DFT results

Compound & Symmetry & Case & Method & Remark & Result \\
\hline
tetragonal O₅TiW & I4mm & - & GGA-PBE & doubtful & hole mass (harmonic mean over directions) 1.440 m_e \\
cubic BaO₆SrTi₂ & Fm-3m & [111] axis strained uniaxially by -1.5% & GGA-PBE & - & hole mass (harmonic mean over directions) 1.123 m_e \\
cubic perovskite CdCsF₃ & Pm-3m & - & GGA-PBEsol & doubtful & hole mass (harmonic mean over directions) 1.017 m_e \\
Ba2ZrTiO6 & Fm-3m & at 10 GPa & r²SCAN & doubtful & hole mass (harmonic mean over directions) 1.202 m_e \\
cubic Al₃InP₄ & P-43m & - & LDA & - & hole mass (harmonic mean over directions) 0.357 m_e \\
LaYTa2O8 & P2 & - & GGA-PBEsol & - & hole mass (harmonic mean over directions) 2.086 m_e \\
monoclinic InO₇Si₂Y & C2 & - & GGA-PBE & - & hole mass (harmonic mean over directions) 2.551 m_e \\
monoclinic SSe₃Sn₂Zn₂ & Pm & at p = 2 GPa & rev-vdW-DF2 & - & hole mass (harmonic mean over directions) 0.803 m_e \\
rhombohedral AlGaMg₃O₆ & R3m & - & LDA & doubtful & hole mass (harmonic mean over directions) 2.829 m_e \\
CaReH9 & P63/mmc & - & LDA & - & hole mass (harmonic mean over directions) 0.463 m_e \\
trigonal Cu₂InO₄Sc & P-3m1 & - & r2SCAN+D3(BJ) & doubtful & hole mass (harmonic mean over directions) 2.296 m_e \\
monoclinic Ge₂SeTe & Cm & (010) biaxial strain, ε = -1% & GGA-PBEsol & doubtful: the gap is so narrow that the bands may be inverted & hole mass (harmonic mean over directions) 0.082 m_e \\
rhombohedral C₅Si₄Ti & R3m & (0001) biaxial strain, ε = +1% & GFN1-xTB (tight binding) & - & hole mass (harmonic mean over directions) 1.302 m_e; energy relative to the unstrained cell 3.090 meV/atom; mean in-plane stress, positive in tension 4.304 GPa \\
rhombohedral CaCdF₄ & R-3m & biaxially strained by +2.25% in the (10-10) plane, cell otherwise fixed & LDA & doubtful & hole mass (harmonic mean over directions) 3.646 m_e \\
trigonal GeSc₄Te₇ & P-3m1 & - & rev-vdW-DF2 & - & hole mass (harmonic mean over directions) 0.355 m_e; shear modulus (Hill average) 19.75 GPa; Young's modulus (Hill average) 49.30 GPa; elastic constant C11 79.05 GPa; elastic constant C12 19.79 GPa \\
CaPbO3 & I4/mcm & - & LAK & - & hole mass (harmonic mean over directions) 1.331 m_e \\